Simulation summary

- tetragonal Nd₂MnIr₄As₃ (space group P4̄m2): SevenNet-l3i5 (machine-learned potential) (remark: doubtful: it relaxed to a cell whose proportions differ from the given one's by over 8%) E_f -0.7 eV atom⁻¹